Calculations on orthorhombic Au1 Rb1 Se1 [Cmcm, orthorhombic] with r2SCAN yield a density of 6.07 g/cm^3, a decomposition energy ΔE_d (compound minus competing phases) of -53 meV atom⁻¹ and a cohesive energy of 3.09 eV/atom.

Calculations on monoclinic O7 P2 V1 [P21, monoclinic] with r²SCAN+U yield a density of 3.34 g/cm^3 and a decomposition energy ΔE_d (compound minus competing phases) of 23 meV atom⁻¹.

In the lab, FeSbO4 (rutile, P42/mnm) shows a density of 6 g/cm³ (powder). Calculations on FeSbO4 [P21/c] with r²SCAN+U yield a density of 6.01 g/cm^3 and a decomposition energy ΔE_d (compound minus competing phases) of -81 meV atom⁻¹.

Calculations on tetragonal Br4 Pt1 Tl2 [P4/mmm, tetragonal] with r²SCAN+rVV10 yield a density of 6.60 g/cm^3, a decomposition energy ΔE_d (compound minus competing phases) of 51 meV atom⁻¹ and a cohesive energy of 3.06 eV/atom.

With PBE, we obtain for tetragonal In3 Sc1 Y2 [P4/mmm, tetragonal] a density of 6.20 g/cm^3, a cohesive energy of 3.72 eV/atom and an electronic DOS g(E_F) of 0.60 per eV per atom.

With r2SCAN, we obtain for rhombohedral Cs3 H6 Na1 Ru1 [R-3m, rhombohedral] a density of 3.43 g/cm^3, a decomposition energy ΔE_d (compound minus competing phases) of 63 meV atom⁻¹, a cohesive energy of 2.36 eV/atom and an electronic DOS g(E_F) of 0.07 per eV per atom.

With r²SCAN+rVV10, we obtain for rhombohedral Pb2 Te4 Tl1 [R-3m, rhombohedral] (nonmagnetic calculation) a density of 7.77 g/cm^3, a cohesive energy of 2.97 eV/atom and an electronic DOS g(E_F) of 0.05 per eV per atom.

With r2SCAN, we obtain for rhombohedral Cu1 Lu3 O5 [R3m, rhombohedral] a density of 8.94 g/cm^3, a decomposition energy ΔE_d (compound minus competing phases) of 111 meV atom⁻¹ and a cohesive energy of 6.64 eV/atom.

Calculations on cubic Be6 Nb3 Ni20 [Fm-3m, cubic] with r2SCAN yield a density of 8.22 g/cm^3, a decomposition energy ΔE_d (compound minus competing phases) of 77 meV atom⁻¹, a cohesive energy of 4.89 eV/atom and an electronic DOS g(E_F) of 0.65 per eV per atom.

With r²SCAN+rVV10, we obtain for KMoCl4 [P-1] a density of 3.15 g/cm^3, a decomposition energy ΔE_d (compound minus competing phases) of 19 meV atom⁻¹ and a cohesive energy of 3.65 eV/atom.

Calculations on Cd5Mn3I16 [C2] with r²SCAN+rVV10 yield a density of 4.82 g/cm^3, a decomposition energy ΔE_d (compound minus competing phases) of 44 meV atom⁻¹ and a cohesive energy of 2.38 eV/atom.

Calculations on trigonal Fe3 Mn4 Ta1 [P-3m1, trigonal] with r2SCAN yield a density of 8.76 g/cm^3, a cohesive energy of 4.30 eV/atom and an electronic DOS g(E_F) of 0.75 per eV per atom.

Calculations on tetragonal B2 Pt1 Tc1 Ti4 [I4/mcm, tetragonal] with r2SCAN yield a density of 7.84 g/cm^3, a cohesive energy of 6.22 eV/atom and an electronic DOS g(E_F) of 0.652 per eV per atom.

With r²SCAN+rVV10, we obtain for monoclinic Ir1 P1 Sb1 [P21/c, monoclinic] a density of 10.32 g/cm^3, a decomposition energy ΔE_d (compound minus competing phases) of -12 meV atom⁻¹ and a cohesive energy of 5.29 eV/atom.

With rev-vdW-DF2, we obtain for monoclinic Br5 Cl3 K2 Mo2 [C2, monoclinic] a density of 3.79 g/cm^3 and a decomposition energy ΔE_d (compound minus competing phases) of 49 meV atom⁻¹.

With PBE, we obtain for tetragonal La5 Sn3 [I4/mcm, tetragonal] (nonmagnetic calculation) a density of 6.67 g/cm^3, a cohesive energy of 4.54 eV/atom and an electronic DOS g(E_F) of 1.37 per eV per atom.

With r2SCAN, we obtain for cubic Li6 Pd1 Sn1 [Fm-3m, cubic] a density of 3.35 g/cm^3, a decomposition energy ΔE_d (compound minus competing phases) of 121 meV atom⁻¹, a cohesive energy of 2.36 eV/atom and an electronic DOS g(E_F) of 0.34 per eV per atom.

With r2SCAN, we obtain for orthorhombic ordered Hg0.5Cd0.5O [Cmcm, orthorhombic] a density of 9.56 g/cm^3, a decomposition energy ΔE_d (compound minus competing phases) of 33 meV atom⁻¹ and a cohesive energy of 2.62 eV/atom.

With r2SCAN, we obtain for monoclinic Mo2 S4 V1 [C2/m, monoclinic] a density of 5.32 g/cm^3, a decomposition energy ΔE_d (compound minus competing phases) of 21 meV atom⁻¹ and a cohesive energy of 4.95 eV/atom.

With r²SCAN+rVV10, we obtain for Rb3Mg2PbBi3 [Cmme] a density of 5.59 g/cm^3 and a cohesive energy of 2.37 eV/atom.

Calculations on hexagonal B2 I1 Li3 [P63/mmc, hexagonal] with r2SCAN yield a density of 2.11 g/cm^3, a cohesive energy of 3.33 eV/atom and an electronic DOS g(E_F) of 0.21 per eV per atom.

Calculations on cubic Ba1 F3 Mn1 [Pm-3m, cubic] with r²SCAN+U yield a density of 4.80 g/cm^3, a decomposition energy ΔE_d (compound minus competing phases) of 592 meV atom⁻¹ and an electronic DOS g(E_F) of 0.58 per eV per atom.

Calculations on Li3MoO4(O2) [Cmc21] with r2SCAN yield a density of 2.44 g/cm^3, a decomposition energy ΔE_d (compound minus competing phases) of 82 meV atom⁻¹ and a cohesive energy of 4.62 eV/atom.

With r²SCAN+rVV10, we obtain for tetragonal Ge1 Hg1 S4 Tl2 [I-42m, tetragonal] a density of 6.84 g/cm^3, a decomposition energy ΔE_d (compound minus competing phases) of 7 meV atom⁻¹ and a cohesive energy of 3.15 eV/atom.